Calculated properties

We ran HISS on monoclinic LaSeO₃F (space group P2₁/m) and found that its computed electronic band gap is 6.6 eV.

We ran PBEsol+DMFT on RuIr (space group P-6m2) and found that its computed electronic band gap is 0.0 eV.

We ran r2SCAN+D3(BJ) on tetragonal HfMo₃N₄ (space group I4/mmm) (same cell size and shape as HfTi₃N₄) and found that its computed electronic band gap is 0.0 eV.

We ran DFT-r2SCAN on VPt3 (space group Pm-3m) (+2% uniaxial strain along [111]) and found that its computed electronic band gap is 0.0 eV.

We ran DFT (LDA) on rhombohedral Rb₂Au₆SiGe (space group R3m) and found that its computed electronic band gap is 0.0 eV.

We ran HSE03 on ZrPt8 (space group I4/mmm) and found that its computed electronic band gap is 0.0 eV.

When Cs2SnCl4I2 (space group I4/mmm) is calculated with DFT (LDA), the computed electronic band gap is 0.8 eV.

When rhombohedral Mg₂Zn₃S₃Se₂ (space group R3m) is calculated with DFT-HSE06, the computed electronic band gap is 2.9 eV.